According to PBE0-D3(BJ)//ωB97X-D3(BJ), an intermediate of the gas-phase reaction HN(CH3)2 + Si(OH)3(Si(OH)3) → SiH(OH)3 + Si(OH)3(N(CH3)2) (singlet, whose only reacting bonds are the old H-N and the new Si-N; second reactant: a molecular model of an oxygen vacancy, which is an Si-Si bond; surface modeled: silica) (remark: not checked against measurements) has an enthalpy at 298 K relative to the separated reactants of 21.9 kJ/mol.
At the r2SCAN meta-GGA level, an interstitial Cu solute atom in hydrogenated amorphous silicon carbonitride SiCN:H (21% H) (charge state +2, ground-state site in each structural model, averaged over models) (remark: the glass is a bond-switching model; the guest binds to a flaw of the glass in some cells; an electronic state is unsure) shows a Bader charge of Cu of 0.78 e and a net spin moment of 1 μB.
At the ωB97M-V/SMD//B3LYP-D4 with no outer waters level, aqueous C6H7N3O2²⁻ (singlet; ligand, in any protonation state: L-histidinate) shows an intrinsic atomic orbital charge on the most negative donor atom of -0.79 e and an intrinsic atomic orbital charge on the most positive H of 0.288 e.
At the r2SCAN with HSE06 band edges level, Te on Si's site in FeSi-type RuSi in P213 (in the growth that favours it most, with chemical potentials relative to the elements of -0.6 eV for Te and -1.32 eV for Si) (remark: an unsure finite-size correction; not checked against measurements) shows a formation energy with Fermi level at valence band top (charge +2) of 1.85 eV, a formation energy with Fermi level at valence band top (charge +1) of 2.42 eV, a formation energy with Fermi level at valence band top (charge 0) of 3.12 eV and a formation energy with Fermi level in mid gap of 2.59 eV.
According to r2SCAN meta-GGA, the Se<sub>O</sub> defect in sapphire (aluminium oxide) (μ<sub>tot</sub>(q = +1) = 1 μB, μ<sub>tot</sub>(q = 0) = 0 μB) (remark: one charge is never the lowest (negative U); this method missed its lab check) has a transition level above valence band (+1/0) of 1.65 eV and a transition level below conduction band (+1/0) of 5.50 eV.
According to B3LYP-D4/C-PCM, the third intermediate in the aqueous cleavage of the Si-N bond of SiF3-NHSiH3 (a cluster model of silicon nitride) by H3PO4 with H3O⁺ (3 further explicit waters, etchant at 1 mol/L, its parts already together, associative path; at this point: adduct) has a Si-N distance (bond to the leaving group) of 1.935 Å.
At the r2SCAN-D4//ωB97X-D3(BJ) level, the gas-phase dissociative ionization e⁻ + SbHBr → SbH⁺ + Br + 2 e⁻ (remark: not checked against measurements) shows a thermochemical threshold energy at 0 K of 11.55 eV.
At the r2SCAN meta-GGA level, a Ga atom (bonded to 4 O; to 5 O without the defect; 3.45 Å from the defect) at interstitial H (charge -1; as a hydroxyl; nearest metals Ga at 2.4 Å, Zn at 2.6 Å, Zn at 2.8 Å, In at 2.9 Å and Ga at 3.0 Å) in a-InGaZnO (In:Ga:Zn = 4:2:3) (remark: not checked against measurements; a learned potential made the glass; metals trap two of the electrons, and in HSE06 such forms are almost never as stable as charge +1; without the cell's charged background, about 0.2 eV higher per unit of positive charge; with the core hole its sign may differ) shows an initial-state Ga 1s binding-energy shift (relative to its element's mean in the defect-free film) of 0.06 eV and an initial-state Ga 1s binding-energy shift (relative to the same atom without the defect) of 0.06 eV.